Calculated properties

Task: estimate the r2SCAN meta-GGA result for tetragonal CGa2V6 [I4/mmm].
Answer: reflectance at 450 nm 52 %, reflectance at 550 nm 53 %, reflectance at 633 nm 55 % and reflectance at 650 nm 56 %

Q: What does r2SCAN meta-GGA give for orthorhombic Au5Pd6Ti [Cmmm]?
A: The reflectance at 450 nm is 63 %, the reflectance at 550 nm is 65 %, the reflectance at 633 nm is 67 % and the reflectance at 650 nm is 67 %.

Q: What does r2SCAN meta-GGA give for Al2CrS4 [Fd-3m]?
A: The reflectance at 450 nm is 20 %, the reflectance at 550 nm is 19 %, the reflectance at 633 nm is 15 % and the reflectance at 650 nm is 14 %.

Task: estimate the r2SCAN meta-GGA result for tetragonal Ag4AuPd5 [P4/mmm].
Answer: reflectance at 450 nm 49 %, reflectance at 550 nm 55 %, reflectance at 633 nm 59 % and reflectance at 650 nm 60 %